First-principles data

ordered Cs$_{0.5}$Rb$_{1.5}$NaAs in No. 156 | MACE-MPA-0 (machine-learned potential) | bulk modulus: 11 GPa
Ir1 Rh8 in No. 139, Ir$_{Rh}^{0}$ center (next to 2 Ir and 10 Rh), 27-atom supercell | HSE06 hybrid DFT | density of states within about 0.4 eV of the Fermi level: 0.911 states/eV per atom
N5 Ti1 V1 Zr3 in No. 44, (010)-oriented surface, slab thickness = 4.4 Å | MACE-MPA-0 (machine-learned potential) (remark: not the ground state) | surface energy: 1.33 J/m2
2H-SnS$_{2}$, Si$_{Sn}$ center, dopant: Si, 5.56% | r²SCAN+rVV10 | lattice constant a: 3.642 Å | lattice constant c: 5.962 Å | mean distance from the doped site to its 6 nearest neighbours: 2.371 Å | change in volume per atom: -1.069 %
Ca3Mn2O7 in Cmc21 | PBEsol+DMFT (remark: not the ground state) | largest lasting moment of a d shell in the paramagnet: 2.920 μB | largest instantaneous moment of a d shell: 3.128 μB
Al3 Fe1 Mn2 in No. 123, (101)-oriented surface, slab thickness = 5.4 Å | PBEsol+DMFT | largest lasting moment of a d shell in the paramagnet: 3.608 μB | largest instantaneous moment of a d shell: 3.731 μB
Cl6 Lu1 Na3 in No. 148, Cl$_{i}^{0}$ center, 30-atom supercell | optPBE-vdW (remark: doubtful: the cells may differ in a second way, such as a distortion that only some of them made, so their differences needn't come from the stated change) | calculated widest gap near the Fermi level: 4.037 eV | calculated gap between filled and empty levels: 0.739 eV
β-Al$_{2}$TiO$_{5}$, Cd$_{Al}$ center, on 1 of 12 sublattice sites | r²SCAN+D3(BJ) | calculated widest gap near the Fermi level: 2.864 eV | calculated gap between filled and empty levels: 0.398 eV
In1 Pt9 Ti2 in No. 123 | HSE06 hybrid DFT | density of states within about 0.4 eV of the Fermi level: 0.316 states/eV per atom
Ag1 Cu2 Zn3 in No. 123, V$_{Cu}^{0}$ center, 24-atom cell, chemical potentials of the pure elements | SevenNet-0 (machine-learned potential) | formation energy: 0.42 eV
Ni3 Pt1 in No. 166, (10-10)-oriented surface, slab thickness = 6.8 Å | r2SCAN meta-GGA | magnetic moment: 0.73 μB/atom
La2NiCuSi4 in Amm2, neutral Cu-on-Si antisite (site 1 of 4), 32-atom cell, from the pure elements | HSE06 hybrid DFT (remark: doubtful: it includes the strain energy of another functional's geometry) | formation energy: 0.99 eV
Mg2 O4 Si1 in No. 36, Ta$_{Mg}$ center (4-fold site), on 1 of 12 sublattice sites | DD-r²SCANH | calculated gap between filled and empty levels: 4.642 eV | net spin moment of the cell: 1 μB | largest spin moment on one atom: 0.774 μB
NiAgIn4 in P4/mmm | DFT (PBEsol) | density of states within about 0.4 eV of the Fermi level: 0.403 states/eV per atom
In8Sn in I4/mmm, (110) surface, 20.4 Å film | DFT (PBEsol) | surface energy: 0.49 J/m2
Cr2Co in I4/mmm | MACE-MPA-0 (machine-learned potential) | lowest optical phonon at the zone centre (negative if imaginary): 92.05 cm⁻¹
MgPbSSe in P-6m2 | SCAN (remark: doubtful) | electron effective mass: 0.70 m_e
Ga1 Sb2 Ti3 Zr3 in No. 189 | AM05 | density of states within about 0.4 eV of the Fermi level: 0.616 states/eV per atom
CaPb2SnTeS3 in Pm | r²SCAN0 | calculated band gap: 1.57 eV
Ge1 Mn1 Rh1 Ti1 in No. 216, (110)-oriented surface, slab thickness = 10.5 Å | HSE06 hybrid DFT (remark: doubtful) | work function: 4.49 eV
ordered ZrRhIn$_{0.25}$Ga$_{0.75}$ in No. 44 | r2SCAN meta-GGA | density of states within about 0.4 eV of the Fermi level: 0.660 states/eV per atom | energy of mixing from ZrRhGa and ZrRhIn in the P-6m2 structure: 6.521 meV/atom
ordered Mg$_{0.25}$Hg$_{0.5}$Zn$_{0.25}$S in No. 156 | DFT (PBEsol) | elastic constant C13: 45.16 GPa | elastic constant C33: 106.5 GPa | elastic constant C44: 16.05 GPa | Poisson's ratio (Hill average): 0.364
Ta9V3Nb2 in P1 | r2SCAN meta-GGA | density of states within about 0.4 eV of the Fermi level: 1.384 states/eV per atom | energy of mixing from Ta6Nb and V6Nb in the R-3 structure: 29.62 meV/atom
Cu1 K1 S1 in No. 194, S$_{Cu}^{0}$ center, 24-atom cell, chemical potentials of the pure elements | WC (remark: doubtful: it includes the strain energy of another functional's geometry) | formation energy: 0.85 eV